Calculated properties

crystal	space group	theory	bulk modulus [GPa]
AgGeSiP3	#8	r²SCAN	86
NbAu3	I4/mmm	r²SCAN	185
La3CuS5	Pnma	r²SCAN	72
RbKNaGaCl6	P21	r²SCAN	15
CuP	#61	r²SCAN	116
NaCu3S2	#122	r²SCAN	36
Rb2ZnSiH6	P63mc	r²SCAN	7
LaSc4GeN3	Cmcm	r²SCAN	110
Ga5Al3GeO14	#8	r²SCAN	188
BaMg2Bi2	#164	r²SCAN	35
Ba3Nd2Ag2O5Te2	#36	r²SCAN	64
NiPt2Sn6	#139	r²SCAN	102
LiCaMgInTe4	#82	r²SCAN+rVV10	29
K2Mg2BiSb	#99	r²SCAN	24
Cd(NH3)4C2O4	P-1	r²SCAN+rVV10	17
ordered Mg0.5Cd0.5Te	#115	r²SCAN	39
Al2Cr3O12	P21/c	r²SCAN	36
HgPd2Te6	R-3	r²SCAN+rVV10	62
ScV3O9	C2/c	r²SCAN	34
Li8Th3ZrTe12	#3	r²SCAN	28
Sc2Si2Te3Se2S	#1	r²SCAN+rVV10	27
Cs2Ta3IO12	P4332	r²SCAN	123
K2Sn2S5	#15	r²SCAN	28
Zr6SiBr8Cl4	#2	r²SCAN	24
Li7Ba6Cu3MgGe4Si2S24	#3	r²SCAN	45
B3AsP2	#156	r²SCAN	159
Zr2SnGeSbTe	#99	r²SCAN	95
SrMgTe2	#166	r²SCAN+rVV10	43
Sn2Nb2O7	#15	r²SCAN+rVV10	95
In2GaAlO6	P-1	r²SCAN	158
YSn4	#87	r²SCAN	60
PbMg31Zn8O40	I4/m	r²SCAN	167